Computed values

Cu₃HoBa₂O₆ (P4/mmm) / r2SCAN+U / principal EFG component Vzz at the Ba site: 14.4 ×10²¹ V/m² / Ba quadrupolar asymmetry parameter ηQ: 0.00 / abs(CQ) for Ba: 82.2 MHz / frequency of the uppermost Ba NQR line: 41.1 MHz
RhTeI (C2/m) / r2SCAN+rVV10 shifted to the HSE06 gap / theoretical optical absorption onset relative to Eg: 0.38 eV / threshold energy for direct absorption of 10 per micrometer: 1.75 eV / direct absorption coefficient at 589 nm: 37 per μm / photovoltaic efficiency limit of a 0.5 μm film from direct optical transitions: 21.9 %
InMg₂Sb₂ (P-3m1) / r2SCAN+rVV10 / modulus of elasticity in shear: 11.1 GPa / Young's modulus of elasticity: 30.6 GPa / lateral contraction ratio ν: 0.38 / mass density: 4.89 g/cm^3 / bulk modulus: 42.1 GPa / universal elastic anisotropy (AU): 6.0
Ru₂NiTa₃ (Cmmm) / r2SCAN meta-GGA / principal EFG component Vzz at the Ni site: 2.07 ×10²¹ V/m² / Ni quadrupolar asymmetry parameter ηQ: 0.42 / abs(CQ) for Ni: 8.10 MHz / frequency of the uppermost Ni NQR line: 4.17 MHz
CuRb₃F₅ (P4/mbm) / r2SCAN + spin-orbit coupling / Cu orbital moment for magnetization along the c axis: 0.025 μB / μ_orb of Cu (spins ∥ a): 0.053 μB
SnCd₂Sc (P4/mmm) / r2SCAN meta-GGA / E_form: -0.4 eV per atom
Cd₃CaTl₄F₁₂ (Im-3m) / r2SCAN shifted to the HSE06 gap / long-wavelength refractive index: 1.73 / ε∞: 3.00 / refractive index n (λ = 589 nm): 1.76 / Vd: 35 / threshold energy for direct absorption of 1 per micrometer: 5.43 eV / theoretical optical absorption onset relative to Eg: 0.05 eV
Y4SiTe3 (Cmmm) / r2SCAN+rVV10 / nearest-neighbour Y–Si distance: 2.83 Å / nearest-neighbour Y–Te distance: 3.05 Å
PbNa₂F₆ (P4₂/mnm) / r2SCAN meta-GGA / valence-band hole effective mass within the ab plane: 7.7 m0 / c-axis hole mass mh,c: 9.6 m0
C₁₄H₂₄AuKN₂O₆S₂ (P-1) / r2SCAN+rVV10 shifted to the HSE06 gap / refractive index at 589 nm in a direction 37° from the a axis: 1.60 / real part of the refractive index at 589 nm with the electric field 34° off the b axis: 1.69 / principal refractive index at 589 nm (axis inclined 35° to c): 1.81
AlPtRuMn (F-43m) / r2SCAN meta-GGA / average volume of manganese atoms by Bader partitioning: 9.7 Å^3 / average volume of ruthenium atoms by Bader partitioning: 18.7 Å^3 / average volume of platinum atoms by Bader partitioning: 22.0 Å^3 / average volume of aluminum atoms by Bader partitioning: 5.2 Å^3
L-SbOF / r2SCAN+rVV10 / C44: 18.6 GPa / C55: 16.2 GPa / C66: 19.6 GPa
InIr₂RhMg₂Y₃ (Amm2) / r2SCAN meta-GGA / interband part of Im ε(ω) at a photon energy of 0.5 eV: 67 / interband part of Im ε(ω) at a photon energy of 0.75 eV: 44 / interband part of Im ε(ω) at a photon energy of 1 eV: 35 / interband part of Im ε(ω) at a photon energy of 1.25 eV: 32 / interband part of Im ε(ω) at a photon energy of 1.5 eV: 30 / interband part of Im ε(ω) at a photon energy of 2 eV: 19
C16H16ClNO4 (Cc) / r2SCAN+rVV10 / E(VB) − E(VB−1): 0.00 eV
Cd₂Rb₃Cl₇ (I4/mmm) / r2SCAN+rVV10 / average electron effective mass: 0.48 m0
Al₄Pd₂La₃ (C2/m) / r2SCAN meta-GGA (remark: metallic, and in good metals electrons carry most of the heat) / bulk/shear modulus ratio: 1.95 / longitudinal wave speed cL: 4.53 km/s / transverse speed of sound: 2.50 km/s / Debye sound velocity vD: 2.79 km/s / Debye temperature θD: 290 K / amorphous limit of the lattice thermal conductivity: 0.65 W/m·K
Ti₁₀Ge₇ (P-31m) / r2SCAN meta-GGA / C11: 279 GPa / C12: 91.5 GPa / C13: 63.3 GPa / C33: 261 GPa / C44: 80.3 GPa / C15: 19.4 GPa
NiFe₄Nb (F-43m) / r2SCAN meta-GGA / λ_dip (reflectance): 410 nm / reflectance at the dip minimum: 48 %
C₂₄H₂₈N₄O₄ (P-1) / r2SCAN+rVV10 shifted to the HSE06 gap / threshold energy for direct absorption of 1 per micrometer: 3.76 eV / theoretical optical absorption onset relative to Eg: 0.02 eV / threshold energy for direct absorption of 10 per micrometer: 3.76 eV / direct absorption coefficient at 589 nm: 0.00 per μm / photovoltaic efficiency limit of a 0.5 μm film from direct optical transitions: 0.4 %
CsNa2Cd2Cl7 (I4/mmm) / r2SCAN+rVV10 / Cs 5p electron count per atom (filled states): 6.0 / mean energy of the filled cesium 5p states measured from the valence band edge: -5.72 eV / Cd 4d electron count per atom (filled states): 10 / mean energy of the filled cadmium 4d states measured from the valence band edge: -6.58 eV / Cl 3p electron count per atom (filled states): 5.7 / mean energy of the filled chlorine 3p states measured from the valence band edge: -1.22 eV
(H3O)BF4 (P-1) / r2SCAN+rVV10 / average electron effective mass: 0.61 m0
ThLiCsTe₃ (Cmcm) / r2SCAN+rVV10 / mean energy of the filled tellurium 5s states measured from the valence band edge: -9.66 eV / Te 5p electron count per atom (filled states): 4.7 / mean energy of the filled tellurium 5p states measured from the valence band edge: -1.17 eV
CsSeO2F (P21/m) / HSE06 hybrid DFT / theoretical energy gap: 4.9 eV
AgY₃Ca₃S₈ (R-3m) / r2SCAN meta-GGA / dE_g/dP: -38.2 meV/GPa / theoretical volume deformation potential of the band gap aV: 2.52 eV / theoretical volume deformation potential of the minimum direct band gap: 2.28 eV / bulk modulus: 66.0 GPa